DFT results

Formula, Functional, Boron-oxygen distance in the activated complex (bond being broken) [Å], "Transition-state imaginary-mode wavenumber with immobile slab atoms, sign dropped [1/cm]", Bader charge on the adsorbate in the transition state (net) [e], ΔZPE‡ (forward) [eV]
the reaction OBO* → BO* + O* on Mo(321), rev-vdW-DF2, 2.13, 274, -1.73, -0.05